{"formula": "La1 O2 Sc1", "sg": "C2/m", "xc": "r2SCAN meta-GGA", "density [g/cm³]": 4.588, "mean distance to the nearest neighbour [Å]": 2.116, "mean distance from Sc to its 2 nearest neighbours [Å]": 2.002}
{"formula": "Re1 S4 Se4 W3", "sg": "Pmm2", "xc": "vdW-DF-C09", "density of states within about 0.4 eV of the Fermi level [states/eV per atom]": 0.231}
{"formula": "24R-SiC", "case": "Cu_Si (site 5 of 8), dopant: Cu, 3.12%", "xc": "DFT (PBEsol)", "largest spin moment on one atom [μB]": 0.204}
{"formula": "Fe3 Ni2 Pt1 (110)", "sg": "P4/mmm", "case": "thickness t = 5.5 Å", "xc": "DFT-LDA", "remark": "doubtful", "spin polarisation near the Fermi level [%]": -60.06}
{"formula": "Cd4 Mg1 Se1 Te4", "sg": "P1", "xc": "PBEsol0", "calculated band gap [eV]": 2.14}
{"formula": "Cd2 S1 Te4 Zn3 (11-20)", "sg": "R3m", "case": "thickness t = 4.3 Å", "xc": "HSE06 hybrid DFT", "calculated band gap [eV]": 3.13}
{"formula": "Al3 Ni1 Pt2 Ti3", "sg": "P-62m", "xc": "OFR2", "calculated band gap [eV]": 0.00}
{"formula": "NdCuGa3", "sg": "I4mm", "xc": "DFT (PBEsol)", "net moment [μB/atom]": 0.68}
{"formula": "Ga3 Y2 Zn1 (11-20)", "sg": "P3m1", "case": "thickness t = 8.7 Å", "xc": "WC", "remark": "doubtful: it includes the strain energy of another functional's geometry", "surface energy [J/m2]": 1.44}
{"formula": "Mg3 Zr1", "sg": "P63/mmc", "xc": "BEEF-vdW", "density of states within about 0.4 eV of the Fermi level [states/eV per atom]": 0.676}
{"formula": "Ge1 Nb1 Ru1 (11-20)", "sg": "P-6m2", "case": "thickness t = 4.2 Å", "xc": "HSE06 hybrid DFT", "calculated band gap [eV]": 0.00}
{"formula": "Mg1 O2 Zn1", "sg": "Cm", "case": "neutral V_O (site 1 of 6), 36-atom host supercell, chemical potentials taken from the elemental phases", "xc": "SevenNet-l3i5 (machine-learned potential)", "defect formation energy [eV]": 5.68}
{"formula": "Cu2 Ni3 Ru2 (11-20)", "sg": "R3m", "case": "thickness t = 3.9 Å", "xc": "DFT (PBEsol)", "surface energy [J/m2]": 2.55}
{"formula": "Se", "case": "(001) film, about 11 Å thick, with S for the outermost Se", "xc": "HSE12s", "calculated band gap [eV]": 0.00}
{"formula": "Al3 As1 Ga1 P3", "sg": "Pm", "case": "neutral Al_P (next to 3 Al and 1 Ga), 32-atom host supercell, chemical potentials taken from the elemental phases", "xc": "WC", "remark": "doubtful: it includes the strain energy of another functional's geometry", "defect formation energy [eV]": 3.83}
{"formula": "Ge4 Ni7 Pd1", "sg": "Pm", "case": "Cu_Ni (site 2 of 7), substitution level 1/14", "xc": "DFT (PBEsol)", "substitution energy [eV]": 0.64}